Simulation summary

| compound | case | functional | remark | core-level C 1s binding-energy shift (relative to C bonded to 2 H and 2 C in gaseous butanal, a mean over 2 such atoms) [eV] |
|---|---|---|---|---|
| trimethylsilylated α-cristobalite SiO2(101) (2.4 OSiMe3/nm², 2.4 OH/nm²) | C atom (in C4H8O; bonded to 2 H and 2 C; one of 2 alike) of reacted butanal (turned into C5H11O (with CH3 from the slab, on Si)), coverage 0.61 per nm² | HSE06 ΔSCF on r2SCAN+rVV10 geometries | not checked against measurements; one of several forms of this termination; other products may be lower | -1.35 |